First-principles data

BiGa3(BO3)4 (R32) by r²SCAN -> specific heat at constant volume at 298 K 0.480 J/g·K
CuAlSeS (I212121) by r²SCAN -> specific heat at constant volume at 298 K 0.442 J/g·K
K2CdP2O7 (C2/c) by r²SCAN -> specific heat at constant volume at 298 K 0.582 J/g·K
SbTeI (C2/m) by r²SCAN+rVV10 -> specific heat at constant volume at 298 K 0.195 J/g·K